## trigonal NpScSrO6 in P-31c, #163
r2SCAN results
splitting of the top two valence bands: 0.00 eV

## orthorhombic NiB in Pnma, #62
r2SCAN results
plasma energy: 4.65 eV
r.m.s. Fermi speed: 4.25 ×10⁵ m/s
ρ0 × λ: 10.1 ×10⁻¹⁶ Ω m²
minimum plasma energy ħω_p: 4.14 eV
plasma frequency along the direction where it is highest: 5.36 eV
ρ0λ along the best axis: 7.42 ×10⁻¹⁶ Ω m²

## rhombohedral AmTlTe2 in R-3m, #166
r2SCAN+rVV10 results
density of states at the Fermi level: 0.67 per eV per atom

## tetragonal Pd2PrO4 in I41/a, #88
r2SCAN results
density of states at the Fermi level: 0.55 per eV per atom

## monoclinic FeNi2Te6 in C2/m, #12
r2SCAN+rVV10 results
avg. Bader charge (Ni): 0.07 e
avg. Bader charge (Fe): 0.38 e
avg. Bader charge (Te): -0.09 e

## hexagonal Zn3CuRh2Hf3 in P-62m, #189
r2SCAN results
bare intraband plasma frequency ħω_p: 3.39 eV
minimum unscreened plasma energy over polarizations: 2.59 eV
lowest bulk plasmon energy: 14.46 eV
solar absorptance of an opaque sample: 40 %
visible light transmittance of a 10 nm film: 25 %
width of the hyperbolic region: 0.00 eV

## hexagonal Zn3Au2RhY3 in P-62m, #189
r2SCAN results
ε2^inter(0.5 eV): 88
ε2^inter(0.75 eV): 58
ε2^inter(1 eV): 34
ε2^inter(1.25 eV): 26
ε2^inter(1.5 eV): 16
ε2^inter(2 eV): 11

## Ba3Pd2As2 in Immm
r2SCAN+rVV10 results
shear modulus G: 19.4 GPa
modulus of elasticity in tension: 51.2 GPa
Poisson ratio: 0.32
density: 6.35 g/cm3
hydrostatic bulk modulus: 46.5 GPa
elastic anisotropy index Aᵁ: 0.51

## tetragonal ZnRh9Cr2 in P4/mmm, #123
r2SCAN results
density of states at the Fermi level: 1.09 per eV per atom

## K4Pm3AcO8 in R-3m
r2SCAN results
ab-plane effective electron mass: 0.76 m₀
electron effective mass me* along the c direction: 0.70 m₀

## rhombohedral Sb4Te2S in R-3m, #166
r2SCAN+rVV10 results
shear modulus G: 20.0 GPa
modulus of elasticity in tension: 49.4 GPa
Poisson ratio: 0.24
density: 6.04 g/cm3
hydrostatic bulk modulus: 24.7 GPa
elastic anisotropy index Aᵁ: 3.6

## orthorhombic Au2O3 in Fdd2, #43
r2SCAN shifted to the HSE06 gap results
index of refraction along a at a wavelength of 589 nm: 3.07
b-axis refractive index at 589 nm: 2.89
refractive index nc at 589 nm: 2.58

## monoclinic NpCa2K2O6 in C2/m, #12
r2SCAN+U results
2p-projected electron count per O site in the occupied bands: 4.9
barycentre of the filled part of the O 2p band referenced to the valence band edge Ev: -1.60 eV

## orthorhombic GeAsSe in Pnna, #52
r2SCAN+rVV10 shifted to the HSE06 gap results
static refractive index n(0): 2.98
ion-clamped dielectric constant: 8.89
index of refraction n for 589 nm light: 3.39
zero-frequency electronic birefringence Δn(0): 0.111
Δn(589 nm): 0.114
E_onset (direct absorption, α = 1/μm): 2.43 eV

## tetragonal ZnPtNiMg in I-4m2, #119
r2SCAN results
formation energy from the elements: -0.5 eV atom⁻¹

## monoclinic WCo2Sr3O9 in C2/m, #12
r2SCAN+U results
Vzz(W): -2.35 ×10²¹ V/m²
EFG asymmetry parameter η at the W site: 0.31

## hexagonal Zn3Au2NiHf3 in P-62m, #189
r2SCAN results
formation energy from the elements: -0.4 eV atom⁻¹

## tetragonal CaRb2I2Br2 in I4/mmm, #139
r2SCAN shifted to the HSE06 gap + spin-orbit coupling results
static refractive index n(0): 1.75
ion-clamped dielectric constant: 3.06
index of refraction n for 589 nm light: 1.79
zero-frequency electronic birefringence Δn(0): 0.025
Δn(589 nm): 0.030
Abbe coefficient: 27

## monoclinic SnGaY2 in P21/m, #11
r2SCAN results
bare intraband plasma frequency ħω_p: 3.35 eV
minimum unscreened plasma energy over polarizations: 2.06 eV
lowest bulk plasmon energy: 13.53 eV
solar absorptance of an opaque sample: 53 %
visible light transmittance of a 10 nm film: 32 %
width of the hyperbolic region: 0.00 eV

## rhombohedral CdBi2PbO6 in R3, #146
r2SCAN results
cell volume per atom: 15 A^3/atom

## TaNb2Mn8Al in P3m1
r2SCAN results
electronic density of states N(EF) with SO coupling: 0.67 per eV per atom
binding energy per atom relative to free atoms (SOC included): 4.22 eV atom⁻¹

## monoclinic AuRh3Ge4 in Pm, #6
r2SCAN results
density of states at the Fermi level: 0.19 per eV per atom

## tetragonal Sn7Mn5 in I4mm, #107
r2SCAN results
net spin moment: 0.9 μ_B/atom

## orthorhombic AgKRbAs in Ama2, #40
r2SCAN + spin-orbit coupling results
hole-band spin splitting: 1 meV
spin splitting of the conduction band: 1 meV